{"compound": "TlInCl6 (thallium indium chloride)", "space_group": "C2, no. 5", "system": "-2.4% biaxial strain in the (001) plane", "method": "PBEsol+D3(BJ)", "remark": "doubtful", "directionally averaged hole effective mass (harmonic mean) [m_0]": 2.559}
{"compound": "C6H6N4O2", "space_group": "P-1, no. 2", "system": "-1% biaxial strain in the (100) plane", "method": "r2SCAN+D3(BJ)", "remark": "doubtful", "directionally averaged hole effective mass (harmonic mean) [m_0]": 4.344}